crystal & symmetry & case & functional & remark & principal ¹⁷O hyperfine value (smallest in size) [MHz] & principal ¹⁷O hyperfine value (middle in size) [MHz] & principal ¹⁷O hyperfine value (largest in size) [MHz] & core-polarization part of the isotropic ¹⁷O hyperfine coupling [MHz] \\
\hline
low quartz (SiO$_{2}$) & - & Au interstitial defect, charge +2, spin 1/2, about C2 symmetry, nucleus: O with 2 Si at 1.70 Å and 1 Au at 2.04 Å, 2.04 Å from the atom with the most spin, mean of 2 alike & HSE06 & - & -16.6 & -16.6 & -56.1 & 10.1 \\
baddeleyite-type HfO$_{2}$ & - & Si replacing Hf, charge +1, spin 1/2, about C1 symmetry, nucleus: O with 3 Hf at 2.07 to 2.19 Å and 1 O at 2.19 Å, with the most spin & HSE06 & - & 8.13 & 8.78 & -236 & 69.7 \\
bixbyite In2O3 & Ia-3 & interstitial O, charge +1, spin 1/2, about C1 symmetry, nucleus: O with 1 O at 1.32 Å and 2 In at 2.18 to 2.32 Å, part of the defect and with the most spin & HSE06 & - & 47.3 & 50.1 & -241 & 80.4 \\
corundum (Al$_{2}$O$_{3}$) & - & O vacancy, charge -1, spin 1/2, about C1 symmetry, nucleus: O with 4 Al at 1.82 to 1.97 Å, 1.89 Å from the atom with the most spin & HSE06 & this charge is never the stable one & -52.9 & -53.0 & -68.3 & 3.10 \\
MgO & No. 225 & defect pair of a Mg vacancy and an O vacancy, charge +1, spin 1/2, about C4v symmetry, nucleus: O with 5 Mg at 2.02 to 2.06 Å, 3.07 Å from the atom with the most spin, mean of 4 alike & HSE06 & - & 1.59 & 1.61 & -10.6 & 3.22 \\
monoclinic ZrO2 & P21/c & As on O's site, charge 0, spin 1/2, on the O site with 3 Zr at a mean 2.09 Å, about C1 symmetry, nucleus: O with 3 Zr at 2.08 to 2.23 Å, 2.6 Å from the atom with the most spin & HSE06 & this charge is never the stable one & -10.5 & -10.7 & -30.9 & 5.46 \\
monoclinic Ga$_{2}$O$_{3}$ & - & As replacing O, charge 0, spin 1/2, on the O site with 3 Ga at a mean 1.91 Å, about Cs symmetry, nucleus: O with 3 Ga at 1.84 to 1.96 Å, 3.2 Å from the atom with the most spin, mean of 2 alike & HSE06 & this charge is never the stable one & -17.6 & -17.7 & -29.9 & 2.92 \\
rutile (TiO$_{2}$) & - & Fe replacing Ti, charge 0, spin 2, about D2h symmetry, nucleus: O with 2 Ti at 1.88 to 1.89 Å and 1 Fe at 2.05 Å, 2.05 Å from the atom with the most spin, mean of 2 alike & HSE06 & - & -14.3 & -15.3 & -23.0 & 2.29 \\